Calculated properties

RPBE run on Sn diffusion in bulk Rh (remark: the same calculation in r2SCAN missed its lab check) finished: relative energy of substitutional Sn, referenced to the most stable Sn state there = 0.00 eV, E(Sn_Rh + V_Rh pair) − E(most stable Sn state there) = 1.39 eV